Simulation summary

At the DFT (PBEsol) level, N in place of O in the a-HfO2 stack between TiN(111) electrodes, with an added 5.2 O/nm² (interface #1, 1.3 Å from the electrode's outermost atomic layer, first shell of 1 Hf and 3 Ti, 8.6×10¹³/cm²) (remark: one site in one model; includes a wider rearrangement of the stack; not checked against measurements) shows an E_f at the electrode's E_F (N2 and O2 molecule references) of 0.41 eV.